Task: estimate the PBEsol result for FeGaZn in Pmmm.
Answer: theoretical density 7.155 g/cc, mean nearest-neighbor separation 2.433 Å, unit-cell edge length a 2.558 Å, b 4.093 Å, cell length c 4.232 Å and average of the 10 shortest interatomic distances from the Zn site 2.678 Å

Q: What does rev-vdW-DF2 give for BNH5Br in Cmc2_1?
A: The photon energy at which the absorption coefficient reaches 10 μm⁻¹ is 5.718 eV, the reflectance at 589 nm is 8.136 %, the refractive index at a wavelength of 589 nm is 1.798, the extinction coefficient κ (λ = 589 nm) is 0.000, the refractive index at a wavelength of 193 nm is 2.240 and the extinction coefficient κ (λ = 193 nm) is 0.319.

Task: estimate the BEEF-vdW result for IrRhCoCu in P3m1 (spins up-up-down-down).
Answer: net magnetization 0.00 μB/atom

Q: What does r2SCAN+D3(BJ) give for Li2IrBr2Cl4 in P-1 (-1% biaxial strain in the (001) plane)?
A: The unit-cell edge length a is 6.135 Å, the b is 6.220 Å, the cell length c is 6.692 Å, the theoretical density is 4.429 g/cc, the mean nearest-neighbor separation is 2.389 Å and the d_min(Br–first shell) is 2.455 Å.